{"formula": "CuZnYSi2", "sg": "I-4m2, no. 119", "xc": "LDA", "volume per atom [Å³ per atom]": 15}